* Nb: PBEsol N(E) within ~0.2 eV of E_F 1.468 states/eV per atom, Fermi velocity averaged over the Fermi surface 5.773 10⁵ m/s, shear modulus (VRH average) 29.67 GPa, Hill Young's modulus E_H 84.47 GPa, stiffness matrix element C11 265.4 GPa, stiffness matrix element C12 143.2 GPa; vs observed: shear modulus 38.2 GPa (polycrystal, 293 K, compact niobium), Young's modulus 104.9 GPa (bcc, polycrystal, 298 K), C11 246.5 GPa (bcc), C12 134.7 GPa (bcc, single crystal)
* wurtzite ZnSe in P63mc, at 1 GPa: PET-OMat-S (machine-learned potential) average κ_L at room temperature 14.84 W/(m·K), lattice thermal conductivity perpendicular to the c axis at room temperature 14.59 W/(m·K), c-axis κ_lat at room temperature 15.33 W/(m·K), average κ_L at room temperature (isotopically pure) 15.54 W/(m·K); vs observed: ZnSe (F-43m) at ambient pressure: thermal conductivity 0.19 W/(cm K) (298 K); ZnSe (sphalerite, F-43m) at ambient pressure: thermal conductivity 19 W/(m K)
* AlB2-type TaB2 in P6/mmm, no. 191, under an applied pressure of 6 GPa: PBEsol stiffness matrix element C13 230.7 GPa, stiffness matrix element C33 520.0 GPa, stiffness matrix element C44 244.5 GPa, isotropic Poisson ratio (VRH) 0.228, v_L (polycrystal) 7.172 km/s, transverse elastic wave velocity in the polycrystal 4.259 km/s
* palladium zinc fluoride (PdZnF6) in R-3, no. 148: PET-OMAD-S (machine-learned potential) stiffness matrix element C44 42.43 GPa, isotropic Poisson ratio (VRH) 0.202, v_L (polycrystal) 3.848 km/s, transverse elastic wave velocity in the polycrystal 2.351 km/s, Debye temperature from elastic constants 334.9 K